At the r2SCAN level, CuCa2 (space group Pnma, No. 62) shows a ρλ product along the least favorable axis of 24.1 ×10⁻¹⁶ Ω m².